DFT results

Task: estimate the r2SCAN+U, scaled to measurement result for orthorhombic CaGe2O5.
Answer: photoluminescence (PL) emission energy of divalent manganese from r2SCAN with a Hubbard U correction 2.32 eV

Task: estimate the r2SCAN+U, scaled to measurement result for clinopyroxene CaMgGe2O6.
Answer: photoluminescence (PL) emission energy of divalent manganese from r2SCAN with a Hubbard U correction 1.86 eV

Task: estimate the r2SCAN+U, scaled to measurement result for tetragonal CaCdBe2F8 (space group I-4, no. 82).
Answer: photoluminescence (PL) emission energy of divalent manganese from r2SCAN with a Hubbard U correction 2.60 eV

Task: estimate the r2SCAN+U, scaled to measurement result for CsTlMgSnO4 (space group R3) (ion: Mn2+).
Answer: photoluminescence (PL) emission energy of divalent manganese from r2SCAN with a Hubbard U correction 2.42 eV

Task: estimate the r2SCAN+U, scaled to measurement result for monoclinic Mg5Cd3Hf4O16 (space group C2, no. 5).
Answer: photoluminescence (PL) emission energy of divalent manganese from r2SCAN with a Hubbard U correction 2.56 eV

Q: What does r2SCAN+U, scaled to measurement give for cubic perovskite CsMgF3?
A: The photoluminescence (PL) emission energy of divalent manganese from r2SCAN with a Hubbard U correction is 2.25 eV.

Q: What does r2SCAN+U, scaled to measurement give for tetragonal Mg2PtO4 (space group I-42d, no. 122) (ion: Mn2+)?
A: The photoluminescence (PL) emission energy of divalent manganese from r2SCAN with a Hubbard U correction is 2.25 eV.

Q: What does r2SCAN+U, scaled to measurement give for Mg3HgB6O13 (space group Cm) (ion: Mn2+)?
A: The photoluminescence (PL) emission energy of divalent manganese from r2SCAN with a Hubbard U correction is 2.34 eV.